Calculated properties

Compound & Space group & System & Theory & Remark & Result \\
\hline
amorphous Ga2O3 (a-Ga2O3) & - & Ga atom (bonded to 5 O; 3.31 Å from the defect) at interstitial H (charge +1; as a hydroxyl; nearest metals Ga at 2.4 Å, Ga at 2.5 Å, Ga at 3.0 Å, Ga at 3.3 Å and Ga at 3.4 Å) & HSE06 on r2SCAN geometries & such values missed their lab check; a learned potential made the glass & ⁷¹Ga quadrupolar coupling constant C_Q 17.9 MHz \\
SiH3(NEt2) adsorbed on bare Ge(100), with buckled dimers (p(2×2)) & - & intact molecule, surface coverage 0.78 nm^-2 & r2SCAN+rVV10 & - & q_ads (Bader, net) 0.05 e; adsorbate-induced shift of the vacuum level -0.99 eV \\
the gas-phase dissociation PbOF2 → PbF2 + O & - & - & PBE0-D3(BJ)//ωB97X-D3(BJ) & not checked against measurements & bond dissociation energy at 0 K 0.46 eV \\
an isolated pair of neutral B and As atoms & - & lowest electronic state found, relative to the separate atoms & scalar-relativistic LDA & not checked against measurements & interaction energy at a separation of 1.4 Å -0.514 eV; interaction energy at a separation of 1.5 Å -2.389 eV; interaction energy at a separation of 1.6 Å -3.359 eV \\
scission of the B–O bond in the borosilicate glass model cluster B(OH)2-OSi(OH)3 by aqueous H2F3⁻ & - & 3 additional explicit water molecules, 1 M etchant, associative mechanism & PBE0-D3(BJ)/SMD//B3LYP-D4 & this method missed its lab check; the change with temperature is unreliable & log10 of the per-bond transition state theory rate in s⁻¹ at 80 °C in 1 M etchant 5.6 \\
Ti_Ta in a-Ta36Si14N50 & - & averaged over sites & r2SCAN meta-GGA & not checked against measurements; a learned potential made the glass; only 1 site gave a value; sites were chosen for an easy hop of the host's atom & solute–vacancy binding energy for an adjacent Ta vacancy (positive = attraction) -0.28 eV; barrier to jump into a neighbouring Ta vacancy 0.67 eV; activation energy of the vacancy hop relative to that of Ta itself (difference in barriers minus vacancy binding) -0.06 eV \\
OH-terminated α-cristobalite SiO2(101) bearing 4.9 single Si–OH groups per square nanometer & - & O atom (in C2H6InO3; bonded to O and In; accepting an H bond from O) of the adsorbed product of the step O-InMe2* + O3 → O-InMe(OOOMe)* (earlier: InMe3 binds at O-H and loses Me as CH4), adsorbate coverage of 0.61 per nm² & HSE06 ΔSCF on r2SCAN+rVV10 geometries & not checked against measurements; the product may have lower forms & O 1s XPS chemical shift referenced to the O-bonded O atom of gas-phase O3 -3.76 eV \\
H in bcc Mo (at the Σ13 (431)[-111] STGB) & - & interstitial site, solute coverage 3.95 atoms/nm² & LAK + Landauer transport & the same calculation in r2SCAN missed its lab check on pure metals' clean boundaries; may not be converged & RA_doped − RA_clean -0.029 fΩ m²; areal resistance 0.833 fΩ m²; mean electron reflection probability 48.6 %; area-normalised Landauer conductance, G/A 0.5837 ×10¹⁵ S/m² \\
gas-phase ion-pair formation e⁻ + Me-amd → CH3NCCH3⁻ + NMe⁺ (rearranged) + e⁻ & - & parent molecule: the neutral radical of the N,N'-dimethylacetamidinato ligand & CCSD(T)//ωB97X-D3(BJ) & not checked against measurements & thermochemical threshold at 0 K 10.38 eV \\
reaction MnBr(CO)4(g) → MnBr(CO)3(g) + CO(g) & - & - & B2GP-PLYP-D3(BJ)//ωB97X-D3(BJ) & not checked against measurements & bond dissociation energy at 0 K 1.28 eV \\
AlNi & Pm-3m & Al vacancy at the antiphase boundary on (112), fault vector 1/2[11-1] & PBEsol on r2SCAN geometries & not checked against measurements; may be too low, as whole planes slid & segregation energy at the site closest to the fault plane (negative = bound) -0.915 eV \\
4H-CSi & P63mc & gallium incorporated on the silicon sublattice (Ga_Si), 4H polytype, charge -1, on the Si site with 4 C at 1.89 to 1.90 Å, atom: C with 3 Si at 1.84 to 1.85 Å and 1 Ga at 2.00 Å, 2.0 Å from the defect & r2SCAN ΔSCF & such values missed their lab check & carbon 1s core-electron binding energy minus its value at the same site in the defect-free lattice -0.94 eV; C 1s binding energy minus its site-averaged value in the defect-free lattice -0.91 eV; initial-state C 1s binding-energy shift with respect to the corresponding site in the pristine crystal -0.87 eV; screening contribution to the C 1s binding-energy shift with respect to the corresponding site in the pristine crystal -0.07 eV \\
CH3CH2CH2 on Si-terminated TaSi2(10-12) & - & - & rev-vdW-DF2 & - & total net Bader charge summed over the adsorbate atoms -0.66 e; work function shift on adsorption at 1 adsorbate per 1.53 nm² -0.41 eV; highest harmonic vibrational frequency of the adsorbate 3012 cm⁻¹ \\
transition state (TS) for gas-phase formation of W(NHSi(NH2)3)F5 and HF from WF6 and Si(NH2)4 & - & singlet path; second reactant: a molecular model of an amino group; surface modeled: silicon nitride & ωB97X-D3(BJ) & another of the model's groups binds in the highest saddle, which may lie too low & bond-breaking W···F distance 2.33 Å; MBO(W–F) for the breaking bond 0.39; bond-breaking H···N distance 1.29 Å; MBO(H–N) for the breaking bond 0.41; incipient W–N bond distance 2.14 Å; MBO of the forming W–N bond 0.77 \\
a 3-layer stack of InSe in AbbA BccB CaaC stacking & - & sites lettered from the bottom, anions in capitals, in an applied vertical field D/ε0, positive upward, atoms held fixed, steps are vacuum above minus below, without the applied field's own drop & r2SCAN+rVV10 & not checked against measurements & electrostatic potential jump at a displacement field of -2 V/nm -4324.0 mV; electrostatic potential jump at a displacement field of -1 V/nm -2163.0 mV; electrostatic potential jump at a displacement field of -0.4 V/nm -866.1 mV; electrostatic potential jump at a displacement field of 0 V/nm -1.3 mV; electrostatic potential jump at a displacement field of 0.4 V/nm 863.5 mV; electrostatic potential jump at a displacement field of 1 V/nm 2160.4 mV \\
Cu & Fm-3m & chlorine interstitial defect (Cl_i) & DFT (PBEsol) & not checked against measurements; may not be converged with the cell's size & relative formation energy of Cl (most stable site = 0) 2.47 eV \\
2-atom Rh cluster on Ru(0001), with a full layer of H in fcc hollows & - & lowest-energy configuration found, surface reaction allowed & r2SCAN+rVV10 & this method missed its lab check; it reacts with the surface, and a lower structure may well be missing & energy gain per atom on clustering of isolated adatoms (positive if clustering is favourable) 0.50 eV; ΔE per atom relative to bulk metal 1.29 eV; Eb = (E_slab + n E_atom − E_cluster/slab)/n 4.50 eV \\
MoSi2 & I4/mmm & free-standing 1.13 nm thick (110) film, 5 atomic layers, with 5.6 F atoms/nm² adsorbed in an ordered layer on the top face & RPBE on rescaled r2SCAN geometries & this method missed its lab check on elements' work functions & electron work function W, mean of the top and bottom sides 4.71 eV \\
F-terminated m-HfO2(-111) (18.3 F nm⁻²) & - & surface Hf atom (bonded to 4 F and 4 O; 2.2 Å below the adsorbate-free surface's top heavy atom) beside reacted AlMe3 (split into CH3Al (on F) and C2H6 (with no bond to the surface)), adsorbate coverage of 0.76 per nm² & PBEsol ΔSCF on r2SCAN+rVV10 geometries & its lab check passed, but had no case like this; the surface is metastable, as it has a lower form; its calibration, in a metal, may not carry over; other products may be lower; less sure, as electrons probably drifted into a level that the hole pulls down; less sure for a transition metal in a compound & Hf 4f7/2 core-level binding energy (CLBE, from the surface's pre-adsorption vacuum level, aligned to one measured peak) 24.33 eV \\
amorphous indium gallium zinc oxide with an atomic ratio of In:Ga:Zn = 3:1:2 & - & O atom (bonded to 3 In and 1 Ga; 3.97 Å from the defect) at an O vacancy (charge 0; the missing O was bonded to 3 In and 1 Zn; nearest metals Zn at 1.6 Å, In at 1.9 Å, In at 2.5 Å, In at 2.9 Å and In at 3.1 Å) & HSE06 on r2SCAN geometries & such values missed their lab check; a learned potential made the glass; it may ionize in a larger cell & nuclear quadrupole coupling constant C_Q of ¹⁷O 2.54 MHz \\
OH/H-terminated Si(100)-(2×1) (one of each per dimer, all OH on the same side of the dimer row) & - & reacted hexafluorobutadiene (split into C4F5 (on Si) and F (on Si)), adsorbate coverage of 0.85 per nm² & r2SCAN on r2SCAN+rVV10 geometries & other products may be lower & adsorption-induced vacuum level shift ΔE_vac (relative to the surface without adsorbate) 0.18 eV \\
amorphous indium zinc oxide (In:Zn = 1:5) with self-trapped holes forming a peroxide defect of charge +2 & - & within a few Å of an O site at EV, original Zn–O bond distances 1.93/1.94/1.97/2.49 Å & DD-PBE0 & a learned potential made the glass; not checked against measurements, and a related check on crystals missed; one site in one model & (2+/0) transition level below the conduction band 1.57 eV; (2+/0) transition level above the valence band 1.14 eV \\
gaseous Ga(allyl)⁻ & - & doublet, rearranged, anion of: (allyl)gallium & ωB97X-D3(BJ) & more diffuse functions might bind the anion more; the ion is at best metastable & shortest gallium–carbon distance 2.238 Å \\
polar orthorhombic (Pca21) ZrO2 with Y on 6.25% of the cation sites and compensating vacancies on 1.56% of the O sites & - & stress-free, one quasi-random Zr30Y2O63 cell & r2SCAN+rVV10 & - & Q_Bader(Y), mean 2.24 e; Q_Bader(Zr), mean 2.69 e; Q_Bader(O), mean -1.35 e \\
decomposition of surface-bound CO2 to surface-bound CO and oxygen adatom on Rh(111) & - & - & r2SCAN+rVV10//rev-vdW-DF2 & not checked against measurements; the slab's lower magnetic state isn't used & reaction energy E_rxn, non-interacting separate adsorbates -1.12 eV \\
N-for-O substitution in amorphous In-Ga oxide with 1 In to every 2 Ga & - & charge +1, as N bonded to an O, with O bonded to Ga at 1.93 Å, In at 2.20 Å, In at 2.40 Å, and N bonded to Ga at 1.84 Å, Ga at 1.90 Å, In at 2.42 Å & r2SCAN meta-GGA & a learned potential made the glass & d(O–N) 1.482 Å; highest harmonic frequency from a partial Hessian of the defect atoms only 919 cm⁻¹; atoms-in-molecules (AIM) charge on that oxygen atom -0.92 e; atoms-in-molecules (AIM) charge on that nitrogen atom -0.92 e \\
the reaction O2* → 2 O* on Ir(111) precovered with 1.9 (MeCp) per nm² & - & 1.61 nm² cell & harmonic transition-state theory on rev-vdW-DF2 & this method missed its lab check on clean surfaces' barriers; any barrier to entering the layer is left out & log10 of the reactive sticking coefficient at 300 °C, neglecting site blocking by the layer 0.0 \\
otherwise clean 2×1-reconstructed Si0.25Ge0.75(001) & - & reaction Cl* + H* → HCl(g) (recombinative desorption) at neighbouring atoms of two dimers in one row (Si-Cl and Si-H), A = 2.51 nm² per surface cell & HSE06-D3(BJ)//r2SCAN+rVV10 & not checked against measurements; one random arrangement of the alloy & reaction energy including product desorption 2.59 eV; reaction energy, final state = products on the surface before desorption 2.23 eV; desorption energy of the gaseous product 0.36 eV \\
MgCu2-type BaPd2 & - & r2SCAN-relaxed structure & r2SCAN meta-GGA & - & ρ₀λ product (constant mean free path approximation) 57.3 ×10⁻¹⁶ Ω m² \\
zinc-blende AlP & F-43m & interstitial N, with the pure elements as reservoirs & r2SCAN with HSE06 band edges & a lower state may be missing; not checked against measurements & ΔHf (EF = E_VBM + Eg/2) 1.67 eV; equilibrium charge state for a mid-gap Fermi level 0.00 e \\
N on O's site in amorphous Ga-Zn oxide (Ga:Zn = 1:5) & - & at an O site originally bonded to Zn at 1.93 Å, Zn at 1.95 Å, Zn at 1.95 Å, Zn at 2.02 Å & HSE06 hybrid DFT & a learned potential made the glass; not checked against measurements, and a related check on crystals missed; a single hole may be bound too weakly; one site in one model & donor ionization energy (+/0) 1.50 eV; (0/−) acceptor level below the conduction band 1.16 eV; (+/0) donor level above the valence band 0.99 eV; acceptor ionization energy (0/−) 1.33 eV \\
amorphous indium gallium zinc oxide with an atomic ratio of In:Ga:Zn = 4:1:1 & - & O atom (bonded to 2 In and 1 Ga at 1.84 to 2.06 Å), defect-free, melt-quenched sample 3 & HSE06 on r2SCAN geometries & such values missed their lab check; a learned potential made the glass & nuclear quadrupole coupling constant C_Q of ¹⁷O 4.35 MHz \\